La2Mg3Ru2 (C2/m) | r2SCAN (remark: elastically unstable) | elastic stiffness constant C44 0.8 GPa | elastic stiffness constant C55 18.0 GPa | elastic stiffness constant C66 20.0 GPa | elastic stiffness constant C15 -3.1 GPa | elastic stiffness constant C25 -3.1 GPa | elastic stiffness constant C35 -6.0 GPa